Calculated properties

Q: What does HSE give for AsCd₂I in I-42d?
A: The computed electronic band gap is 1.46 eV.

Task: estimate the DD-r2SCANH result for KLiS in P4/nmm.
Answer: computed smallest direct gap 5.298 eV

Task: estimate the GGA-PBEsol result for Cs₂H₉Mg₃Rb in R-3m (remark: without LO-TO splitting).
Answer: highest phonon wavenumber at q = 0 (without LO–TO splitting) 1277 1/cm

Task: estimate the GGA-PBEsol result for Ca₂RuZn₆ in P-3m1.
Answer: formation energy -0.19 eV/atom

Q: What does GGA-PBEsol give for AgLiMgSe₄Ti in I-4?
A: The average volume per atom is 24.7 Å3/atom.

Task: estimate the HSE result for CaSiAs2 in I-42d.
Answer: computed smallest direct gap 2.093 eV and harmonic mean of the directional hole effective masses 0.291 m_0

Task: estimate the GGA-PBEsol result for D03 trimanganese silicide (-1.2% strain applied along the [001] axis) (remark: doubtful).
Answer: lowest zone-center optical phonon frequency (negative if imaginary) 225.1 1/cm

Task: estimate the GGA-PBEsol result for CuLiTi₄ in Cmmm (in the Zr₄LiCu lattice).
Answer: lowest zone-center optical phonon frequency (negative if imaginary) 26.83 1/cm

Task: estimate the r²SCAN result for ordered Cd₀.₈Zn₀.₂S₀.₄Se₀.₆ in Imm2.
Answer: harmonic mean of the directional hole effective masses 0.322 m_0

Task: estimate the GGA-PBEsol result for AcCsSe₂ in P6₃/mmc.
Answer: formation energy -1.79 eV/atom

Q: What does GGA-PBEsol give for Al₆IrRhTi in P4mm?
A: The K_0 is 118 GPa.

Task: estimate the r²SCAN result for Al₃NiTa₂ in P6₃/mmc.
Answer: lattice parameter along the a axis 5.089 Å, c 7.801 Å, density ρ 9.521 g cm⁻³, average distance from each atom to its closest neighbor 2.576 Å, shortest Ta–X distance (X in the first shell) 2.835 Å and longest Ta bond length in the first coordination shell 3.125 Å

Q: What does GGA-PBEsol give for BN₄PSi in R3 (ε_biax = +1.5% in the (10-10) plane)?
A: The computed smallest direct gap is 4.407 eV.

Experimentally, AgBr (Fm-3m) has a band gap of 2.7 eV (indirect).
Task: estimate the DFT-LDA result for rocksalt silver bromide in Fm-3m.
Answer: computed electronic band gap 0.38 eV

Task: estimate the r²SCAN result for ordered SnS₀.₂₅Se₀.₇₅ in R-3m (-3.6% strain applied along the [1-100] axis).
Answer: E(ε) − E(0) 6.623 meV atom⁻¹ and applied uniaxial stress (σ > 0 for tension) -2.109 GPa

Task: estimate the PET-OMat-S (machine-learned potential) result for ordered Cs₂CaMg₀.₅Zn₀.₅As₂ in I-42m.
Answer: average volume per atom 34.1 Å3/atom